At the HSE level, Ti₂FePdSb₂ (space group I4̄2d, tetragonal) (at 2.5 GPa) shows a volume of 18 Å³ per atom.